First-principles data

| Formula | Symmetry | Case | Method | Remark | Result | expt. |
|---|---|---|---|---|---|---|
| monoclinic LiYO₂ | P2₁/c, monoclinic | (001) plane strained biaxially by +2.4%, remaining dimensions unchanged | vdW-DF-cx | - | computed smallest direct gap 3.991 eV | - |
| rhombohedral SnHgTiTe₄ | R3m, rhombohedral | - | rVV10 | - | density of states within about 0.2 eV of the Fermi level 0.536 states/eV per atom; spin polarisation near the Fermi level 53.79 %; largest spin moment on one atom 0.425 μB | - |
| rhombohedral Nb₄Te₃ | R3̄m, rhombohedral | lattice fixed to that of Bi₄Te₃ | r2SCAN | doubtful | density of states within about 0.2 eV of the Fermi level 0.617 states/eV per atom | - |
| insoluble anhydrite (CaSO₄) | - | - | r2SCAN | - | electron effective mass 0.52 m_e | - |
| tetragonal InGaAl₂N₄ | P4̄2m, tetragonal | biaxially strained by +1% in the (001) plane | GW (G₀W₀@PBE) | - | computed smallest direct gap 3.039 eV | - |
| high quartz (SiO₂) | - | - | r2SCAN | doubtful: it includes the strain energy of another functional's geometry | energy relative to the Ima2 structure -7.42 meV/atom | - |
| monoclinic Nb₃AsP₂ | Cm, monoclinic | Cm configuration, 50% heteroatomic pairs | PET-MAD-S 1.6 (machine-learned potential) | - | volume 16.5 Å³/atom | - |
| α-SnS | Pnma | - | rev-vdW-DF2 | - | elastic Debye temperature 229.2 K | Debye temperature 198 K (from elastic constants, ultrasonic pulse echo) |
| tetragonal ZrWTe₈ | P422, tetragonal | biaxially strained by +1.2% in the (001) plane | PET-MAD-S 1.6 (machine-learned potential) | - | energy relative to the unstrained cell 2.390 meV/atom; mean in-plane stress, positive in tension 0.982 GPa | - |
| rhombohedral TiRuFe₂O₆ | R3, rhombohedral | - | PBE | doubtful: the gap is so narrow that the bands may be crossed or inverted | computed smallest direct gap 0.223 eV | - |
| Al4As3P | P-43m | - | GW (G₀W₀@PBE) | - | computed band gap 1.91 eV | - |
| cuprite Cu₂O | - | biaxially strained by -1.5% in the (001) plane | BLYP | - | energy relative to the unstrained cell 1.165 meV/atom; mean in-plane stress, positive in tension -0.874 GPa | - |
| trigonal Zr₂InS₃ | P3̄m1, trigonal | external pressure of 0.5 GPa | PBEsol | - | density of states within about 0.2 eV of the Fermi level 0.468 states/eV per atom | - |
| tetragonal La₂LuAlO₆ | P4/mmm, tetragonal | - | r2SCAN | - | electron effective mass 0.64 m_e | - |
| orthorhombic TaNbV | Imma, orthorhombic | biaxially strained by -0.75% in the (001) plane | PET-OMat-S (machine-learned potential) | - | energy relative to the unstrained cell 1.144 meV/atom; mean in-plane stress, positive in tension -1.463 GPa | - |
| 4H-SiC | P63mc | +1% biaxial strain in the (0001) plane, other dimensions held | GLLB-SC | - | computed smallest direct gap 4.748 eV | unstrained SiC (cubic, F-43m): smallest direct gap 6.0 eV (300 K) |